Calculated properties

With ωB97M-V//r²SCAN+rVV10, we obtain for the reaction [C4H9S]* + Y(MeCp)3 → MeCp* + [C4H9S]Y(MeCp)2 (Y(MeCp)3 = tris(methylcyclopentadienyl)yttrium) at a full inhibitor layer of butanethiol (bound by BuSH + OH* → C4H9S* + H2O; 3.3 per nm²) on amorphous HfO2 with 6.7 OH per nm² (1.19 nm² cell) (remark: not checked against measurements; one patch of a glass that a learned potential made) a reaction energy (from the separated reactants to the separated products) of 1.05 eV.